Simulation summary

[r2SCAN] Heusler GaMnCo2: density of electronic states g(E) within roughly 0.2 eV on either side of the Fermi level = 0.678 states/eV per atom, average Fermi velocity = 2.282 10⁵ m/s, spin polarization ratio near the Fermi energy = 13.89 %, shear modulus (VRH average) = 101.5 GPa, E_Hill = 257.6 GPa, c11 = 256.3 GPa
[PBE+D3] zinc-blende CdS (F-43m): calculated smallest valence-to-conduction band gap at the same k-point = 1.083 eV [experimental value: band gap 2.4 eV (zincblende, 300 K, direct)]
[PBEsol] TaMnB4 (Pmmm): atomic volume = 8.4 Å^3/atom
[PBE] In2Co3Te2 (R-3m): density of electronic states g(E) within roughly 0.2 eV on either side of the Fermi level = 0.866 states/eV per atom, spin polarization ratio near the Fermi energy = -42.84 %, highest spin magnetic moment among all atomic sites = 0.764 μ_B